Calculated properties

- ordered In0.75Ga0.25Se (I422), in the In3GaS4 lattice: DFT-PBEsol mean distance to the nearest neighbour 2.747 Å, mean distance from the Se site to its 2 nearest neighbours 2.601 Å
- Sc3In3AlN7 (Cm), +3% (001) biaxial strain, out-of-plane dimension fixed: DFT (r2SCAN) mean distance to the nearest neighbour 2.241 Å, shortest distance from Al to its first shell of neighbours 2.137 Å, longest distance from Al to its first shell of neighbours 2.248 Å